Calculated properties

HISS run on β-Si₃N₄, Al incorporated on the Si sublattice adjacent to a N-site vacancy (AlSi–VN), 3-fold Si-coordinated N site, mean distance 1.73 Å, total magnetic moment 1 μB for q = +1 and 0 μB for q = 0 (remark: one charge is never the lowest (negative U); the carrier changes its orbital on the way; from an extrapolated curve; such barriers missed their lab check, and real ones can be far lower) finished: classical capture barrier from the configuration-coordinate curves (electron capture at charge +1) = 1.79 eV, classical capture barrier from the configuration-coordinate curves (hole capture at charge 0) = 0.04 eV
LAK on r²SCAN geometries run on amorphous oxide with a metal composition of In:Ga:Zn = 5:1:3, Zn atom (bonded to 5 O; 3.11 Å from the defect) at interstitial H (charge +1; as a hydroxyl; nearest metals In at 2.5 Å, In at 2.6 Å, Zn at 2.6 Å, In at 2.7 Å and Zn at 2.7 Å) (remark: such values missed their lab check; a learned potential made the glass) finished: quadrupole coupling C_Q of ⁶⁷Zn = -20.6 MHz
DFT (r2SCAN) run on amorphous oxide with a metal composition of In:Ga:Zn = 4:2:3, In atom (with a share of the trapped electrons; neighbours O at 2.08, 2.15 and 2.16 Å; nearest metal In at 2.83 Å; 4.87 Å from the defect) at interstitial H (charge -1; as a hydroxyl; nearest metals Zn at 2.4 Å, In at 2.7 Å, In at 2.8 Å, In at 2.8 Å and Ga at 3.4 Å) (remark: such values missed their lab check, which had only other elements; a learned potential made the glass; it may ionize in a larger cell; metals trap two of the electrons, and in HSE06 such forms are almost never as stable as charge +1; includes a lasting rearrangement of the glass) finished: quadrupole coupling C_Q of ¹¹⁵In = 282 MHz, field-gradient asymmetry η = 0.78
r²SCAN + one-dimensional multiphonon theory with HSE06 coupling run on alpha-Al₂O₃, F incorporated on the O sublattice adjacent to H in an interstitial position (F_O–Hᵢ), μ_tot(q = +1) = 1 μB, μ_tot(q = 0) = 0 μB (remark: one charge is never the lowest (negative U); one vibration describes it poorly; other routes probably dominate; such values missed their lab check badly, and real capture can be far faster) finished: direct multiphonon capture cross-section at 300 K (electron capture at charge +1) = 1.1e-16 cm²
rev-vdW-DF2 run on bare AlN(101̄0), band of the Al-N stretch of N bonded to Al and two C (one mode per cell) at the reacting site after the step Hf(NMe2)4 → Hf(NMe2)3* + NMe2*, cell area 0.9 nm² (remark: the product may have lower forms; less sure, as it couples to atoms that were held) finished: harmonic wavenumber = 589 cm-1
rev-vdW-DF2 run on gaseous Pd(C9H5F5NO)2 (C9H5F5NO has SMILES [O-]C(=Cc1ccccn1)C(F)(F)C(F)(F)F), from the P21/c structure with 2 formula units per primitive unit cell finished: lowest harmonic wavenumber = 13 cm-1
harmonic transition-state theory on RPBE//rev-vdW-DF2 run on the reaction Al(CH3)2Cl2* → Al(CH3)2Cl* + Cl* on Al/Cu-terminated θ-CuAl2(101) finished: log10 of the forward rate constant in s⁻¹ (200 °C) = 9.0, log10 of the forward rate constant in s⁻¹ (300 °C) = 9.6, log10 of the forward rate constant in s⁻¹ (400 °C) = 10.0, log10 of the backward rate constant in s⁻¹ (300 °C, per site at unit coverages) = 7.0
ωB97M-V//ωB97X-D3(BJ) run on the gas-phase protolysis Si(CH3)3(N(CH3)2) + HBr → SiBr(CH3)2(N(CH3)2) + CH4 (remark: this method missed its lab check on activation energies) finished: activation enthalpy at 298 K (from separated reactants, singlet path) = 107.4 kJ/mol